Simulation summary

Q: What does our DFT code (PBE, 216 sites) give for NV⁻ in diamond (ε = (+1, +1, +1)%)?
A: The zero-field splitting D is 2158 MHz and the dipolar coupling b of ¹³C at C1 is 26.4 MHz.

Task: estimate the PBE spin-spin tensor result for the NV⁻ center in 3C-SiC with C at the cap site, Ge at the side site and Sn at the back site under (−2, +2, +2)% strain.
Answer: zero-field splitting D 1744 MHz and rhombic splitting E 44.0 MHz

Task: estimate the VASP (PBE) result for NV⁻ in 3C-SiC with back C+Sn+Sn at (+2, +2, 0)% strain.
Answer: zero-field splitting D 1745 MHz, rhombic splitting E 390 MHz and contact coupling a of ¹³C at C1 41.7 MHz